Simulation summary

According to HSE06+D3(BJ), SbNS2F6 (C2/m) (remark: without LO-TO splitting) has a highest optical phonon frequency at Γ of 1576 1/cm.
At the r2SCAN level, YScPd2 (Fm-3m, no. 225) (remark: without LO-TO splitting) shows a highest optical phonon frequency at Γ of 206 1/cm.
At the PBEsol level, TiMo2CN2 (Cm, no. 8) (remark: without LO-TO splitting) shows a highest optical phonon frequency at Γ of 696 1/cm.
At the HSE06 level, LiTlI2 (Cmcm, no. 63) (remark: without LO-TO splitting) shows a highest optical phonon frequency at Γ of 301 1/cm.
At the PET-MAD-S 1.6 (machine-learned potential) level, V3Ag4 (P6/mmm, no. 191) (remark: without LO-TO splitting) shows a highest optical phonon frequency at Γ of 242 1/cm.
At the HSE06 level, Rb3BAs2 (C2/c, no. 15) (remark: without LO-TO splitting) shows a highest optical phonon frequency at Γ of 986 1/cm.
At the PET-OMat-S (machine-learned potential) level, TaPt2Ni (I-4m2, no. 119) (remark: without LO-TO splitting) shows a highest optical phonon frequency at Γ of 187 1/cm.
At the PBEsol+D3(BJ) level, F (I4/m) (at 1 GPa) (remark: without LO-TO splitting) shows a highest optical phonon frequency at Γ of 929 1/cm.
At the MACE-MPA-0 (machine-learned potential) level, FeCoNi2 (P4/mmm, no. 123) (-1% biaxial strain in the (001) plane) (remark: without LO-TO splitting) shows a highest optical phonon frequency at Γ of 271 1/cm.
At the PBEsol level, HfTi2N2 (Immm) (at 7.5 GPa) (remark: without LO-TO splitting) shows a highest optical phonon frequency at Γ of 657 1/cm.
At the MACE-MPA-0 (machine-learned potential) level, CsHO (Cmc2_1, no. 36) (+3% biaxial strain in the (001) plane) (remark: without LO-TO splitting) shows a highest optical phonon frequency at Γ of 3618 1/cm.
According to PBEsol, TiTa3Zr2N6 (R32, no. 155) (remark: without LO-TO splitting) has a highest optical phonon frequency at Γ of 678 1/cm.